Computed values

Q: What does rev-vdW-DF2 on r2SCAN+rVV10 geometries give for Pb adatom on free-standing 1H-WS2 monolayer with a WS_3 vacancy cut from the upper face, one W removed with three of its S neighbours (remark: not checked against measurements; leaving the opening costs more)?
A: The out-of-plane diffusion barrier across the sheet from the top side, from the landing site is 1.65 eV and the through-sheet diffusion barrier from below, starting at the landing site is 1.82 eV.

Task: estimate the ωB97X-D3(BJ) result for the transition state of the gas-phase oxidative addition WCp2 + CH3OH → WH(CH3O)Cp2 (along the triplet reaction path).
Answer: bond-breaking O···H distance 1.59 Å, Mayer bond order of the scissile oxygen–hydrogen bond 0.21, distance between the W and O atoms of the bond being made 2.73 Å, MBO of the forming W–O bond 0.30, distance between the W and H atoms of the bond being made 1.74 Å and MBO of the forming W–H bond 0.67

Task: estimate the PBEsol result for Mn_6 cluster adsorbed on Cu(111) (lowest total energy among the structures sampled, no cluster-surface reaction) (remark: the same calculation in r2SCAN+rVV10 missed its lab check).
Answer: Eb/n relative to isolated adatoms (positive = attractive) 0.45 eV, E_(N−1) + E1 − EN (adsorbed clusters and isolated adatom) 0.69 eV, cluster binding energy per atom with respect to atoms in vacuum (> 0 if bound) 3.30 eV, E_frag (4 + 2 atoms, fragments adsorbed) 1.30 eV and E_frag (3 + 3 atoms, fragments adsorbed) 1.22 eV

Task: estimate the RPBE on r2SCAN geometries result for Ge diffusing interstitially in MoSi2 (space group I4/mmm) (remark: not checked against measurements; a lower, disordered structure isn't counted).
Answer: migration energy in the (001) plane 0.80 eV and activation energy for migration in three dimensions 2.62 eV

Task: estimate the harmonic transition-state theory on r2SCAN+rVV10//rev-vdW-DF2 result for the dissociation of adsorbed CH3CHOH into adsorbed CH2CHOH and H on Rh(111) (remark: the same calculation in rev-vdW-DF2 missed its lab check on barriers; the slab's lower magnetic state isn't used).
Answer: log10(k1/s⁻¹), forward step, T = 200 °C 8.7, log10(k1/s⁻¹), forward step, T = 300 °C 9.4, log10(k1/s⁻¹), forward step, T = 400 °C 9.9 and base-10 logarithm of the per-site reverse rate constant in s⁻¹ at 300 °C and unit coverages 6.4

Q: What does (RPA+rSE)@PBEsol//r2SCAN+rVV10 give for the reaction O(surface) + 2 HCl(g) → 2 Cl(surface) + H2O(g) on initially clean amorphous Al2O3 with 7.2 O atoms per nm² each replaced by 2 Cl (lateral cell area of 1.11 nm²) (remark: not checked against measurements; a rebuilt layer, which a real surface needn't reach; one patch of a glass that a learned potential made)?
A: The cumulative average reaction energy up to this coverage, starting from zero is -0.49 eV.

Q: What does ωB97M-V/SMD//B3LYP-D4 give for Si–O bond scission in Si(CH3)(OH)2-OSi(OH)3, a molecular model of low-k organosilicate glass, via acidic hydrolysis with H3O⁺ in water (3 additional explicit H₂O, etchant at 1 mol L⁻¹, associative reaction path) (remark: this method missed its lab check; probably too high, as the hydronium must stay beside the bond)?
A: The electronic part (gas phase) of the Gibbs activation barrier at 25 °C is 19.0 kJ mol⁻¹, the ΔΔG‡_solv (continuum model, 25 °C) is 4.6 kJ mol⁻¹, the zero-point component ΔE_ZPE of the Gibbs activation energy at 25 °C is 14.1 kJ mol⁻¹, the ΔH_therm contribution to ΔG‡(25 °C) is -4.7 kJ mol⁻¹ and the entropy term (-TΔS) of the free energy barrier at 25 °C is 64.2 kJ mol⁻¹.

Q: What does RPBE//r2SCAN+rVV10 give for the etch step H(g) → H (on the site's neighbour Si), with the surface's Ge-Si parted (the first reaction of H• near the Si-Si back bond of (*GeF)(*Si)2SiF) on (100)-oriented Si0.5Ge0.5 with a 2×1 surface whose dimer atoms each carry one F (at a site with one Si that starts bonded to Si at 2.35, Ge at 2.40, Ge at 2.40 and Ge at 2.40 Å, 1.22 nm² cell) (remark: not checked against measurements; one random arrangement of the alloy)?
A: The reaction energy from separated reactants to product is -1.15 eV.

Q: What does ωB97M-V/SMD//B3LYP-D4 give for the second transition state in the aqueous cleavage of the Si-O bond of Si(OSiH3)(OH)2-OSiH3 (a cluster model of SiO2) by HF2⁻ with NH4⁺ (3 further explicit waters, etchant at 1 mol/L, its parts already together, associative path; at this point: H transfer)?
A: The Si-O Wiberg bond order (bond to the leaving group) is 0.44, the IAO charge on the central Si atom is 1.91 e and the leaving O atom charge (IAO) is -0.92 e.

Q: What does CCSD(T)//ωB97X-D3(BJ) give for the gas-phase ion-pair formation e⁻ + CoMe(CO) → CoMe⁻ + CO⁺ + e⁻ (remark: not checked against measurements; a ground state's spin is unsure)?
A: The thermochemical threshold at 0 K is 14.92 eV.

Q: What does r2SCAN+rVV10 give for a surface Al atom (bonded to 9 Al, and to In of the adsorbate; 0.1 Å above the adsorbate-free surface's top heavy atom; one of 2 alike) beside reacted InMe3 (split into C2H6In (on Al) and CH3 (on Al)) on adsorbate-free Al (111) facet (at a coverage of 0.91/nm²) (remark: other products may be lower)?
A: The shortest Al–Al bond is 2.79 Å, the largest bond length d(Al–Al) is 2.92 Å and the distance from surface Al to the bonded In atom of the adsorbate is 2.87 Å.

Task: estimate the RPBE//r2SCAN+rVV10 result for the reaction Br(g) → Br(surface) on initially bare Ag(100), after adsorbing 18.1 Br per nm² (1.33 nm² cell) (remark: r2SCAN+rVV10 missed its lab check; a rebuilt layer, which a real surface needn't reach).
Answer: cumulative average reaction energy up to this coverage, starting from zero -1.95 eV

Task: estimate the r2SCAN+rVV10 on rescaled rev-vdW-DF2 geometries result for one Nb atom filling a single Ti vacancy 1.0 Å beneath the Si-terminated (111) facet of TiSi2 (C54) (crystal axes a, b, c in order of increasing length) (remark: the same calculation in rev-vdW-DF2 missed its lab check on pure metals; the clean surface is partly reconstructed).
Answer: energy to replace one titanium atom with niobium using the elemental solids as reservoirs 0.19 eV

Q: What does B2GP-PLYP-D3(BJ)//ωB97X-D3(BJ) give for the gas-phase dissociative ionization e⁻ + c-C4H2F4 → C4H2F3⁺ (SMILES F[C]1C=CC1(F)F) + F + 2 e⁻ (parent molecule: 3,3,4,4-tetrafluorocyclobutene) (remark: this method's mean absolute error is over its lab check's limit)?
A: The thermochemical threshold at 0 K is 12.67 eV.

Task: estimate the DD-PBE0 on HSE06 geometries result for substitutional Au paired with an O interstitial in diamond cubic Si (space group Fd-3m) (charge 0, spin 1/2, about Cs symmetry, nucleus: O with 2 Si at 1.62 to 1.63 Å, part of the defect, 3.79 Å from the atom with the most spin).
Answer: ¹⁷O A_iso 0.70 MHz, ¹⁷O anisotropic hfi parameter (A∥ − a)/2 0.08 MHz, ¹⁷O quadrupole coupling constant -5.16 MHz and net unpaired spin inside the atomic Voronoi polyhedron 0.004 electrons

Task: estimate the LAK on r2SCAN geometries result for a Zn atom (bonded to 5 O at 1.95 to 2.37 Å) in amorphous InGaZnO4 (defect-free, melt-quenched sample 7) (remark: such values missed their lab check; a learned potential made the glass; the sign means little, as η is near 1).
Answer: C_Q(⁶⁷Zn) 13.7 MHz

Q: What does HSE06 give for an Os dopant on a Si site in β-Si3N4 (space group P6_3/m) (minimum-energy configuration at every charge state) (remark: not checked against measurements)?
A: The relaxation volume in charge state 0 is 6.7 Å³, the biaxial strain coefficient of the formation energy, (001) plane, tensile strain positive, charge state q = 0 is -111 meV/%, the dE_f/dε for uniaxial stress ∥ [100] (ε > 0 in tension, q = 0, min. over orientations) is -105 meV/% and the strain derivative of the defect formation energy for uniaxial stress along [100] (tensile strain positive), charge state 0, maximum over defect orientations is 21 meV/%.

Task: estimate the PBE0-D3(BJ)//ωB97X-D3(BJ) result for gaseous dmbd (name: 2,3-dimethyl-1,3-butadiene).
Answer: vertical IP 8.52 eV and ionization energy (adiabatic) 8.25 eV

Q: What does PBE0-D3(BJ)/SMD//B3LYP-D4 give for the aqueous cleavage of the Si-Sb bond of SiH2(OH)-SbH2 (a cluster model of antimony-doped silicon) by OH⁻ (3 further explicit waters, etchant at 1 mol/L, associative path) (remark: this method missed its lab check)?
A: The largest free energy barrier at 25 °C measured from the reactants or any preceding minimum is 57.6 kJ mol⁻¹ and the log10 of the per-bond transition state theory rate in s⁻¹ at 25 °C in 1 M etchant is 2.7.

Task: estimate the r2SCAN+rVV10 + SOC result for Ir on Pd's site in free-standing monolayer PdSe2 (pentagonal) (remark: such values missed their lab check).
Answer: (1+/0) thermodynamic transition level above the valence band edge -0.35 eV, (1+/0) thermodynamic transition level below the conduction band edge 1.95 eV, defect level ε(+1/0) with respect to the vacuum level -5.95 eV, (0/1-) thermodynamic transition level above the valence band edge 1.05 eV, (0/1-) thermodynamic transition level below the conduction band edge 0.56 eV and defect level ε(0/-1) with respect to the vacuum level -4.56 eV

Task: estimate the HISS result for fluorine substituting for oxygen in amorphous indium zinc oxide with In:Zn = 1:1 (average over sites) (remark: a learned potential made the glass; not checked against measurements).
Answer: energy of the oxygen vacancy filling reaction with half a molecule of F2 (defect charge +2 unfilled and +1 filled, Fermi level at the conduction band minimum, negative if favoured) -4.98 eV

Task: estimate the r²SCAN result for a Zn atom (with a share of the trapped electrons; neighbours O at 2.01, 2.05 and 2.21 Å; nearest metal Zn at 2.68 Å; 2.54 Å from the defect) at interstitial H (charge -1; as a hydroxyl; nearest metals In at 2.3 Å, Zn at 2.4 Å, Zn at 2.5 Å, Zn at 2.5 Å and Zn at 2.6 Å) in amorphous InZnO_x (In/Zn = 1/5) (remark: a learned potential made the glass; metals trap two of the electrons, and in HSE06 such forms are almost never as stable as charge +1).
Answer: additional s electron count in the atom's sphere compared with its defect-free value 0.07

Q: What does ωB97X-D3(BJ) give for the gas-phase reaction HfCp2Cl2 + cyclo[OSiH2OSiH2OSiH2] → Hf(OSiH2OSiH2OSiH2Cl)Cp2Cl (second reactant: a molecular model of a siloxane ring of three Si; surface modeled: silica)?
A: The distance between the Hf and Cl atoms of the reacting bond in the first reactant is 2.41 Å, the Mayer bond order of the reacting Hf-Cl bond in the first reactant is 1.03, the Hirshfeld charge of Hf in the first reactant is 0.51 e, the length of the reacting Si–O bond in the second reactant is 1.64 Å, the Mayer bond order of the reacting Si-O bond in the second reactant is 1.11 and the Hirshfeld charge of the reacting Si atom in the second reactant is 0.51 e.

Task: estimate the transition-state theory on rev-vdW-DF2//r2SCAN+rVV10 result for the reaction MoO2Cl2 → MoOCl2* + O* at a full inhibitor layer of thiophene (bound by thiophene → C4H4S*; 2.6 per nm²) on bare (110) face of molybdenum (10 Pa gas pressure, 1.54 nm² cell) (remark: not checked against measurements; the product can fall back, so it assumes a further step that takes 1 s; with estimated vibrations).
Answer: log10(r_net / s⁻¹) per site at 250 °C, competing reactions neglected -7.3, log10(r_net / s⁻¹) per site at 400 °C, competing reactions neglected -6.4 and log10(r_net / s⁻¹) per site at 550 °C, competing reactions neglected -7.8